Calculated properties

| Crystal | Symmetry | Case | Theory | Remark | Principal ¹⁷⁷Hf hyperfine value (smallest in size) [MHz] | Principal ¹⁷⁷Hf hyperfine value (middle in size) [MHz] | Principal ¹⁷⁷Hf hyperfine value (largest in size) [MHz] |
|---|---|---|---|---|---|---|---|
| HfO2 | Pca21 | C on O's site next to a vacancy of O, charge +1, spin 1/2, on the O site with 4 Hf at a mean 2.18 Å and the O site with 4 Hf at a mean 2.18 Å, about C1 symmetry, nucleus: Hf with 6 O at 1.99 to 2.84 Å and 1 C at 2.15 Å, 2.15 Å from the atom with the most spin | HSE06 | this charge is never the stable one; the electron may be partly the host's own; the isotropic part lacks core polarization | -13.2 | -14.4 | -15.9 |